At the DFT (PBEsol) level, In2BNP2 [Cm] (-2.25% axial strain along [001] at fixed cross-section) shows a lowest zone-center optical phonon frequency (negative if imaginary) of 62.53 cm^-1.

At the r2SCAN+rVV10 level, HfZrNbTe6 [P3m1] shows a lowest zone-center optical phonon frequency (negative if imaginary) of 19.75 cm^-1.

At the DFT (r2SCAN) level, Pb2Nb2O7 [Cmc21] shows a lowest zone-center optical phonon frequency (negative if imaginary) of 26.19 cm^-1.

At the PET-OMat-S (machine-learned potential) level, Rb2RuClBr5 [I4mm] shows a lowest zone-center optical phonon frequency (negative if imaginary) of 15.99 cm^-1.